DFT results

* MgZnO2:Zr (space group Pmc2₁) with Zr substituting 6.25% of Zn, [Zr_Zn] = 1.3×10²¹ cm⁻³, ordered alloy, neutral dopants in a periodic supercell, undoped r2SCAN lattice parameters: DFT-r2SCAN (remark: not checked against measurements) average linear lattice strain if the cell were allowed to relax 0.696 %, fractional change in lattice parameter a upon cell relaxation 0.197 %, relative change in the b lattice constant if the cell were allowed to relax 0.205 %, relative c-axis expansion expected on cell optimization 1.686 %, linear lattice dilation per unit dopant density 5.26 Å³, calculated bandgap variation arising from impurity-induced lattice strain alone -0.085 eV
* Tl-doped 3C-SiC (F-43m) with 6.25% of the Si sites substituted (3.0×10²¹ cm⁻³), periodically doped with neutral impurities, r2SCAN cell parameters from before doping: DFT-r2SCAN (remark: not checked against measurements) average linear lattice strain if the cell were allowed to relax 1.233 %, linear lattice dilation per unit dopant density 4.08 Å³, calculated bandgap variation arising from impurity-induced lattice strain alone 0.024 eV
* silicon (space group Fd-3m) substitutionally doped with indium to 3.9×10²⁰ atoms/cm³ (0.781 atomic percent), periodically doped with neutral impurities, r2SCAN cell parameters from before doping: DFT-r2SCAN average linear lattice strain if the cell were allowed to relax 0.153 %, linear lattice dilation per unit dopant density 3.95 Å³
* β-Ga2O3:Ta (C2/m, [Ta] = 9.5×10²⁰ cm⁻³, on 2.5% of Ga sites), periodic neutral doping, 6 O neighbour shell, cell fixed at the r2SCAN lattice of the undoped host, local symmetry m: DFT-r2SCAN (remark: not checked against measurements) average linear lattice strain if the cell were allowed to relax 0.411 %, fractional change in lattice parameter a upon cell relaxation 0.314 %, relative change in the b lattice constant if the cell were allowed to relax 0.578 %, dopant-induced linear strain perpendicular to a and b, cell relaxed 0.342 %, linear lattice dilation per unit dopant density 4.32 Å³, calculated bandgap variation arising from impurity-induced lattice strain alone -0.097 eV
* 2H-MoTe2:N (P63/mmc, [N] = 4.1×10²⁰ cm⁻³, 1.56% of Te sites), bulk layered structure, superlattice of neutral dopant atoms, dopant-free r2SCAN+rVV10 cell parameters: r²SCAN+rVV10 (remark: not checked against measurements) average linear lattice strain if the cell were allowed to relax -0.165 %, relative c-axis expansion expected on cell optimization 0.040 %, strain normal to the c axis if the cell were allowed to relax -0.267 %, linear lattice dilation per unit dopant density -4.06 Å³, calculated bandgap variation arising from impurity-induced lattice strain alone 0.009 eV